formula, system, functional, remark, mean initial-state O 1s binding-energy shift (relative to the same atoms without the defect) [eV]
amorphous InGaZnO₄ (a-InGaZnO₄), "13 O atoms (those within 4 Å of the defect) at an O vacancy (charge 0; the missing O was bonded to 1 In, 1 Ga and 1 Zn; nearest metals Zn at 1.7 Å, Ga at 1.7 Å, In at 2.5 Å, Ga at 2.6 Å and In at 2.9 Å)", r²SCAN, not checked against measurements; a learned potential made the glass; includes a lasting rearrangement of the glass, -0.03